Calculated properties

hexagonal GdAl3C3 [P6_3/mmc, no. 194]
functional: r²SCAN
normalized volume derivative of the magnetic moment, (V/M)(dM/dV): -0.01
bulk modulus: 164 GPa

orthorhombic KUWO6 [Imma, no. 74]
functional: r2SCAN+U
average Bader charge of K: 0.93 e
average Bader charge of U: 2.90 e
average Bader charge of W: 3.28 e
average Bader charge of O: -1.18 e

monoclinic Y11Ta5O28 [C2/m, no. 12]
functional: r²SCAN
average Bader charge of Y: 2.26 e
average Bader charge of Ta: 2.86 e
average Bader charge of O: -1.40 e

rhombohedral Te [R-3, no. 148]
functional: r2SCAN+rVV10
shear modulus: 14.6 GPa
tensile modulus: 35.6 GPa
Poisson ratio (ν): 0.22
density: 6.12 g cm⁻³
bulk modulus: 18.9 GPa
elastic anisotropy (universal index): 2.3
expt.: Te (P3121): Young's modulus 41.2 GPa (291 K), bulk modulus 23 GPa (298 K); Te (hexagonal chains, P3121): density 6.25 g/cm³ (298 K); Te (hexagonal, P3121): Poisson's ratio 0.33; Te (trigonal, P3121): shear modulus 16 GPa

(N2H6)(C2O2N8) [P-1]
functional: r2SCAN+rVV10
band-gap shift per unit pressure: -122 meV/GPa
computed band gap volume deformation potential: 2.39 eV
computed dE_g^dir/d ln V: 2.15 eV
bulk modulus: 19.5 GPa

tetragonal BaScMgBi2 [I-4m2, no. 119]
functional: r2SCAN+rVV10
Ba 5p PDOS per atom integrated over occupied states: 6.0
barium 5p band centre (filled states only, Fermi level at zero): -14.83 eV
Sc 3d PDOS per atom integrated over occupied states: 1.9
scandium 3d band centre (filled states only, Fermi level at zero): -1.99 eV
Bi 6s PDOS per atom integrated over occupied states: 1.8
bismuth 6s band centre (filled states only, Fermi level at zero): -11.43 eV

SbAsTe3 [Pnma]
functional: HSE06
computed E_g (direct): 0.91 eV
computed E_g^SOC: 0.67 eV
computed smallest direct gap including spin–orbit coupling (SOC): 0.72 eV

Mg5ZnGa4 [P4/mmm]
functional: r²SCAN
absorption cross section per unit volume of a small sphere in water from 400 to 700 nm: 11 μm²/μm³
absorption cross section per unit volume of a small sphere in water from 700 to 1350 nm: 0.53 μm²/μm³